Relaxed structures from a DFT study of S on Ti's site at the top of the slip by 1/3[-12-10] on (10-10) in Ti (P63/mmc)

They can include metastable forms and reference structures, such as a clean host or a free molecule. Learned potentials proposed many of the starting structures, and made any amorphous part.

A guest at one site (STi143, net moment 2.6 μB), relaxed in r2SCAN with the slip held:
144
Lattice="5.8718 -9.2776 0 5.8718 9.2776 0 0.4404 0 23.0666" pbc="T T T"
Ti 5.871 -5.798 0.794
Ti 2.938 -1.158 0.78
Ti 5.872 -1.165 0.784
Ti 8.813 -1.16 0.799
Ti 2.933 3.482 0.772
Ti 5.875 3.478 0.783
Ti 8.794 3.476 0.785
Ti 5.877 8.124 0.789
Ti 4.391 -3.483 1.644
Ti 7.346 -3.471 1.655
Ti 1.48 1.152 1.656
Ti 4.404 1.164 1.666
Ti 7.33 1.156 1.673
Ti 10.268 1.159 1.656
Ti 4.418 5.799 1.65
Ti 7.336 5.8 1.682
Ti 4.377 -5.802 3.32
Ti 7.347 -5.812 3.317
Ti 4.413 -1.166 3.303
Ti 10.3 -1.162 3.329
Ti 4.388 3.499 3.318
Ti 7.323 3.473 3.345
Ti 1.485 -1.155 3.357
Ti 7.342 -1.152 3.353
Ti 5.852 -8.133 4.192
Ti 2.944 -3.476 4.237
Ti 5.863 -3.464 4.174
Ti 8.821 -3.458 4.192
Ti 2.987 1.15 4.246
Ti 8.793 1.158 4.236
Ti 5.836 1.176 4.257
Ti 5.88 5.77 4.27
Ti 5.843 -5.772 5.768
Ti 5.863 -1.132 5.844
Ti 2.936 3.505 5.775
Ti 2.988 -1.178 5.895
Ti 8.878 -1.153 5.879
Ti 8.743 3.486 5.874
Ti 5.912 8.092 5.881
Ti 5.81 3.428 5.958
Ti 7.344 -3.41 6.686
Ti 1.409 1.237 6.663
Ti 4.472 -3.507 6.803
Ti 7.349 1.146 6.839
Ti 10.308 1.171 6.77
Ti 4.398 5.726 6.84
Ti 7.366 5.855 6.866
Ti 4.329 1.06 7.074
Ti 7.124 -5.6 8.204
Ti 7.412 -1.188 8.346
Ti 10.418 -1.196 8.346
Ti 4.337 -5.847 8.358
Ti 4.52 -1.286 8.432
Ti 1.671 -0.991 8.434
Ti 7.27 3.468 8.377
Ti 4.22 3.361 8.529
S 2.393 1.552 8.862
Ti 2.965 -3.556 9.392
Ti 8.841 -3.54 9.368
Ti 8.929 1.03 9.437
Ti 5.918 5.74 9.379
Ti 5.882 -8.086 9.473
Ti 5.936 -3.485 9.484
Ti 6.11 1.067 9.576
Ti 7.729 -5.81 10.866
Ti 3.447 1.099 10.933
Ti 4.822 -5.776 11.006
Ti 7.76 -1.158 11.014
Ti 10.686 -1.062 11.006
Ti 7.779 3.484 11.026
Ti 1.831 -1.267 11.118
Ti 4.929 -1.218 11.119
Ti 4.96 3.53 11.121
Ti 6.342 -3.507 12.111
Ti 9.229 -3.515 12.077
Ti 3.385 -3.425 12.101
Ti 9.223 1.197 12.097
Ti 6.298 5.824 12.08
Ti 6.32 -8.108 12.153
Ti 6.254 1.157 12.153
Ti 3.321 3.244 13.383
Ti 3.387 -0.932 13.463
Ti 9.252 -1.193 13.623
Ti 9.259 3.526 13.645
Ti 6.297 -5.784 13.66
Ti 6.352 -1.187 13.684
Ti 6.364 3.516 13.667
Ti 6.267 8.088 13.667
Ti 1.848 1.15 14.529
Ti 4.892 1.179 14.537
Ti 4.792 5.715 14.535
Ti 7.83 -3.52 14.577
Ti 4.816 -3.429 14.555
Ti 7.796 1.164 14.571
Ti 10.697 1.157 14.572
Ti 7.827 5.861 14.556
Ti 4.845 -5.795 16.195
Ti 7.813 -5.813 16.172
Ti 4.822 -1.151 16.182
Ti 7.791 -1.157 16.207
Ti 10.703 -1.172 16.185
Ti 1.928 -1.147 16.194
Ti 4.814 3.473 16.191
Ti 7.785 3.485 16.195
Ti 6.314 5.8 17.044
Ti 6.313 -8.115 17.089
Ti 3.376 -3.489 17.104
Ti 6.317 -3.479 17.057
Ti 9.246 -3.472 17.115
Ti 3.379 1.156 17.058
Ti 6.302 1.161 17.087
Ti 9.252 1.162 17.102
Ti 6.315 -5.792 18.749
Ti 6.311 -1.166 18.749
Ti 6.314 3.489 18.745
Ti 6.305 8.11 18.745
Ti 9.252 -1.159 18.772
Ti 3.379 -1.146 18.752
Ti 3.373 3.462 18.751
Ti 9.249 3.479 18.768
Ti 4.841 -3.479 19.624
Ti 7.783 -3.48 19.63
Ti 1.898 1.156 19.625
Ti 4.854 1.162 19.631
Ti 7.773 1.158 19.623
Ti 10.721 1.163 19.631
Ti 4.844 5.793 19.626
Ti 7.783 5.804 19.625
Ti 4.845 -5.798 21.314
Ti 7.782 -5.8 21.301
Ti 1.908 -1.156 21.305
Ti 4.844 -1.164 21.304
Ti 7.775 -1.159 21.311
Ti 10.724 -1.158 21.309
Ti 4.844 3.482 21.306
Ti 7.774 3.476 21.3
Ti 6.315 -8.116 22.178
Ti 3.368 -3.483 22.172
Ti 6.314 -3.483 22.167
Ti 9.249 -3.47 22.169
Ti 3.381 1.159 22.165
Ti 6.308 1.159 22.179
Ti 9.244 1.157 22.173
Ti 6.319 5.8 22.174

A guest at one site (STi143, net moment 0.1 μB), relaxed in r2SCAN with the slip held:
144
Lattice="5.8718 -9.2776 0 5.8718 9.2776 0 0.4404 0 23.0666" pbc="T T T"
Ti 5.817 3.479 0.74
Ti 8.863 3.479 0.74
Ti 5.931 -5.799 0.818
Ti 2.921 -1.186 0.761
Ti 5.888 -1.134 0.762
Ti 8.793 -1.134 0.761
Ti 2.876 3.479 0.818
Ti 5.888 8.092 0.762
Ti 4.426 -3.471 1.644
Ti 4.381 1.151 1.644
Ti 7.34 1.201 1.621
Ti 10.298 1.151 1.644
Ti 4.381 5.807 1.644
Ti 7.34 5.757 1.621
Ti 7.34 -3.439 1.746
Ti 1.468 1.119 1.746
Ti 4.409 -5.799 3.308
Ti 1.468 -1.188 3.322
Ti 4.404 -1.16 3.317
Ti 10.275 -1.159 3.317
Ti 7.34 -1.131 3.322
Ti 4.399 3.479 3.308
Ti 7.34 3.479 3.302
Ti 7.339 -5.799 3.364
Ti 5.87 -8.123 4.235
Ti 2.937 -3.483 4.198
Ti 5.87 -3.474 4.235
Ti 8.81 -3.475 4.236
Ti 2.938 1.156 4.236
Ti 5.87 1.164 4.197
Ti 8.809 1.164 4.198
Ti 5.87 5.794 4.197
Ti 2.936 -1.168 5.845
Ti 5.871 -1.15 5.845
Ti 8.808 -1.151 5.845
Ti 5.869 3.479 5.831
Ti 8.812 3.479 5.831
Ti 5.871 8.108 5.845
Ti 5.866 -5.799 5.859
Ti 2.943 3.479 5.862
Ti 4.4 -3.476 6.779
Ti 7.338 -3.477 6.781
Ti 1.467 1.158 6.781
Ti 4.409 1.157 6.781
Ti 7.339 1.164 6.764
Ti 10.272 1.156 6.779
Ti 4.409 5.801 6.781
Ti 7.339 5.794 6.764
Ti 4.4 -5.799 8.34
Ti 7.339 -5.799 8.349
Ti 1.465 -1.167 8.336
Ti 4.402 -1.158 8.347
Ti 7.337 -1.152 8.336
Ti 10.274 -1.162 8.347
Ti 4.414 3.479 8.343
Ti 7.342 3.479 8.328
Ti 5.871 -8.122 9.377
Ti 2.936 -3.477 9.378
Ti 5.871 -3.475 9.377
Ti 8.804 -3.477 9.371
Ti 2.932 1.158 9.371
Ti 5.877 1.158 9.39
Ti 8.807 1.158 9.378
Ti 5.877 5.8 9.39
Ti 4.841 -5.799 10.993
Ti 7.781 -5.799 11.001
Ti 1.908 -1.163 10.993
Ti 4.849 -1.162 11.011
Ti 7.78 -1.157 10.993
Ti 10.721 -1.157 11.011
Ti 4.845 3.479 10.999
Ti 7.774 3.479 10.984
Ti 6.313 -8.124 12.036
Ti 3.373 -3.48 12.043
Ti 6.313 -3.473 12.036
Ti 9.249 -3.47 12.032
Ti 3.378 1.151 12.032
Ti 9.245 1.161 12.043
Ti 6.314 1.16 12.051
Ti 6.314 5.798 12.051
Ti 6.299 -5.799 13.574
Ti 3.37 -1.158 13.607
Ti 6.318 -1.164 13.608
Ti 9.242 -1.162 13.607
Ti 3.389 3.479 13.571
Ti 6.316 3.479 13.603
Ti 9.243 3.479 13.599
Ti 6.318 8.122 13.608
Ti 4.838 -3.463 14.539
Ti 7.782 -3.477 14.531
Ti 4.849 1.143 14.541
Ti 10.71 1.143 14.539
Ti 1.91 1.158 14.531
Ti 7.78 1.172 14.549
Ti 4.849 5.815 14.541
Ti 7.78 5.786 14.549
Ti 4.86 -5.799 16.103
Ti 7.78 -5.799 16.12
Ti 4.826 3.479 16.103
Ti 1.909 -1.214 16.164
Ti 4.844 -1.16 16.206
Ti 10.716 -1.16 16.206
Ti 7.781 -1.105 16.164
Ti 7.781 3.479 16.193
Ti 6.351 -8.147 17.041
Ti 6.351 -3.45 17.041
Ti 9.209 -3.45 17.043
Ti 3.337 1.131 17.043
Ti 3.409 -3.506 17.097
Ti 6.28 1.188 17.098
Ti 9.281 1.186 17.097
Ti 6.28 5.77 17.098
Ti 6.198 -5.799 18.511
Ti 3.492 3.479 18.512
Ti 6.345 -1.2 18.744
Ti 9.216 -1.199 18.745
Ti 3.344 -1.12 18.745
Ti 6.345 8.158 18.744
Ti 6.325 3.479 18.814
Ti 9.234 3.479 18.813
Ti 4.874 -3.46 19.621
Ti 4.815 1.14 19.622
Ti 7.78 1.087 19.597
Ti 10.746 1.141 19.621
Ti 4.815 5.818 19.622
Ti 7.78 5.871 19.597
Ti 7.78 -3.968 19.839
Ti 1.908 1.648 19.839
Ti 5.116 -5.799 21.179
Ti 7.78 -1.261 21.248
Ti 1.909 -1.059 21.248
Ti 4.572 3.479 21.179
Ti 4.845 -1.16 21.331
Ti 10.717 -1.16 21.331
Ti 7.781 3.479 21.255
S 7.78 -5.799 21.705
Ti 3.396 -3.524 22.107
Ti 6.293 1.204 22.107
Ti 9.268 1.204 22.107
Ti 6.293 5.754 22.107
Ti 6.327 -8.144 22.239
Ti 6.327 -3.453 22.239
Ti 9.233 -3.453 22.239
Ti 3.361 1.133 22.239
